Calculated properties

1. wurtzite GaN with Mg on 8.33% of the cation sites and Si on 8.33% of the cation sites, (0001) film at -2% biaxial strain, one quasi-random Ga40Mg4Si4N48 cell: r²SCAN (remark: not checked against measurements) vL along c at constant D 8.53 km/s
2. wurtzite Al0.67Sc0.33N with Y on 16.7% of the cation sites, (0001) film at -1% biaxial strain, one quasi-random Al24Sc16Y8N48 cell: r²SCAN (remark: not checked against measurements) vL along c at constant D 7.84 km/s
3. wurtzite-structure Al₀.₇₅Sc₀.₂₅N with 6.25% anion-site occupancy by oxygen and 2.08% charge-compensating metal-site vacancies, (0001) film at -2% biaxial strain, one quasi-random Al35Sc12N45O3 cell: r²SCAN (remark: not checked against measurements) vL along c at constant D 9.78 km/s
4. wurtzite GaN co-doped with Zn (6.25% of cation sites) and W (2.08% of cation sites), stress-free, one quasi-random Ga44Zn3WN48 cell: r²SCAN (remark: not checked against measurements) vL along c at constant D 7.76 km/s
5. wurtzite GaN alloyed with Sc at 4.17% of the cation sites, stress-free, one quasi-random Ga46Sc2N48 cell: GGA-PBEsol (remark: not checked against measurements) vL along c at constant D 7.82 km/s
6. wurtzite AlN co-doped with Be (8.33% of cation sites) and Ti (8.33% of cation sites), stress-free, one quasi-random Al40Be4Ti4N48 cell: HSE vL along c at constant D 10.38 km/s
7. wurtzite AlN alloyed with In at 8.33% of the cation sites, (0001) film at +2% biaxial strain, one quasi-random Al44In4N48 cell: r²SCAN+rVV10 (remark: not checked against measurements) vL along c at constant D 9.88 km/s
8. wurtzite AlN with Zn on 8.33% of the cation sites and Ge on 8.33% of the cation sites, stress-free, one quasi-random Al40Zn4Ge4N48 cell: GGA-PBEsol vL along c at constant D 9.96 km/s
9. wurtzite GaN co-doped with Li (2.08% of cation sites) and Ti (4.17% of cation sites), stress-free, one quasi-random Ga45Ti2LiN48 cell: r²SCAN+rVV10 (remark: not checked against measurements) vL along c at constant D 8.01 km/s
10. wurtzite AlN with Nd on 4.17% of the cation sites, stress-free, one quasi-random Al46Nd2N48 cell: LDA vL along c at constant D 10.21 km/s
11. wurtzite AlN co-doped with Mg (16.7% of cation sites) and Ta (8.33% of cation sites), (0001) film at -2% biaxial strain, one quasi-random Al36Mg8Ta4N48 cell: GGA-PBEsol (remark: not checked against measurements) vL along c at constant D 9.05 km/s
12. wurtzite Al₀.₆₇Sc₀.₃₃N co-doped with Ca (2.08% of cation sites) and Hf (2.08% of cation sites), stress-free, one quasi-random Al30Sc16HfCaN48 cell: r²SCAN+rVV10 vL along c at constant D 8.44 km/s
13. wurtzite Al0.67Sc0.33N with P on 4.17% of the anion sites, stress-free, one quasi-random Al32Sc16P2N46 cell: LDA vL along c at constant D 8.75 km/s
14. wurtzite AlN with compensating vacancies on 4.17% of the cation sites and compensating vacancies on 4.17% of the N sites, stress-free, Al46N46 cell: r²SCAN+rVV10 vL along c at constant D 10.35 km/s
15. wurtzite GaN co-doped with Mg (8.33% of cation sites) and Ti (8.33% of cation sites), stress-free, one quasi-random Ga40Mg4Ti4N48 cell: GGA-PBEsol (remark: not checked against measurements) vL along c at constant D 7.67 km/s
16. wurtzite AlN alloyed with In at 33.3% of the cation sites, (0001) film at +1% biaxial strain, one quasi-random Al32In16N48 cell: r²SCAN (remark: not checked against measurements) vL along c at constant D 8.28 km/s
17. wurtzite GaN alloyed with In at 41.7% of the cation sites, stress-free, one quasi-random Ga28In20N48 cell: LDA (remark: not checked against measurements) vL along c at constant D 7.00 km/s
18. wurtzite GaN with Sc on 16.7% of the cation sites, with the dopants confined to every second basal plane, stress-free, Ga40Sc8N48 cell: r²SCAN (remark: not checked against measurements) vL along c at constant D 7.69 km/s
19. wurtzite AlN co-doped with Ga (4.17% of cation sites) and Lu (4.17% of cation sites), stress-free, one quasi-random Al44Ga2Lu2N48 cell: LDA vL along c at constant D 9.88 km/s
20. wurtzite Al₀.₇₅Sc₀.₂₅N co-doped with Ca (2.08% of cation sites) and Zr (2.08% of cation sites), stress-free, one quasi-random Al34Sc12ZrCaN48 cell: HSE vL along c at constant D 9.14 km/s
21. wurtzite Al₀.₆₇Sc₀.₃₃N alloyed with B at 16.7% of the cation sites, (0001) film at 0% biaxial strain, one quasi-random Al24Sc16B8N48 cell: r²SCAN+rVV10 (remark: not checked against measurements) vL along c at constant D 8.56 km/s
22. hexagonal wurtzite Zn₀.₆₇Mg₀.₃₃O with 6.25% oxygen deficiency in the form of uncompensated vacancies, stress-free, one quasi-random Zn32Mg16O45 cell: LDA (remark: not checked against measurements) vL along c at constant D 6.45 km/s
23. wurtzite AlN co-doped with Ga (4.17% of cation sites) and La (4.17% of cation sites), stress-free, one quasi-random Al44Ga2La2N48 cell: GGA-PBEsol vL along c at constant D 9.95 km/s
24. wurtzite-phase ZnO, (0001) film at -2% biaxial strain: r²SCAN+rVV10 (remark: not checked against measurements) vL along c at constant D 6.92 km/s
25. Si-substituted wurtzite AlN (cation-site fraction 6.25%) with compensating cation vacancies (cation-site fraction 2.08%), (0001) film at +3% biaxial strain, one quasi-random Al44Si3N48 cell: LDA (remark: not checked against measurements) vL along c at constant D 10.08 km/s
26. wurtzite ZnO alloyed with Be at 25% of the cation sites, (0001) film at 0% biaxial strain, one quasi-random Zn36Be12O48 cell: r²SCAN (remark: not checked against measurements) vL along c at constant D 6.93 km/s
27. wurtzite AlN co-doped with In (12.5% of cation sites) and Gd (12.5% of cation sites), stress-free, one quasi-random Al36In6Gd6N48 cell: r²SCAN+rVV10 vL along c at constant D 8.17 km/s
28. wurtzite Al₀.₇₅Sc₀.₂₅N alloyed with Y at 16.7% of the cation sites, (0001) film at -3% biaxial strain, one quasi-random Al28Sc12Y8N48 cell: r²SCAN+rVV10 (remark: not checked against measurements) vL along c at constant D 8.41 km/s
29. wurtzite GaN co-doped with Zn (16.7% of cation sites) and Si (16.7% of cation sites), stress-free, one quasi-random Ga32Zn8Si8N48 cell: GGA-PBEsol (remark: not checked against measurements) vL along c at constant D 8.15 km/s
30. wurtzite GaN alloyed with Lu at 4.17% of the cation sites, stress-free, one quasi-random Ga46Lu2N48 cell: HSE (remark: not checked against measurements) vL along c at constant D 7.74 km/s
31. wurtzite GaN co-doped with Zn (6.25% of cation sites) and Mo (2.08% of cation sites), stress-free, one quasi-random Ga44Zn3MoN48 cell: r²SCAN (remark: not checked against measurements) vL along c at constant D 7.84 km/s
32. wurtzite AlN co-doped with B (12.5% of cation sites) and La (12.5% of cation sites), stress-free, one quasi-random Al36B6La6N48 cell: r²SCAN vL along c at constant D 8.88 km/s